Calculated properties

1. m-ZrO₂(1̄11) hydroxylated with 4.5 bridging OH nm⁻², reaction O-H* + Ru(EtCp)2 → O-Ru(EtCp)* + EtCpH (Ru(EtCp)2 = bis(ethylcyclopentadienyl)ruthenium) at a full inhibitor layer of butylphosphonic acid (bound by BuPO3H2 + OH* → PC4H10O3* + H2O; 4.5 per nm²), 1.33 nm² of surface per supercell: ωB97M-V//r2SCAN+rVV10 (remark: not checked against measurements; from a constrained structure, not a true saddle; the reference layer relaxed to a lower form) energy of the transition state with respect to the separated reactants 9.35 eV, barrier height measured from the adsorbed state 10.32 eV, transition-state energy difference between the inhibited and uninhibited surfaces (inhibited − uninhibited, each at its best site) 8.34 eV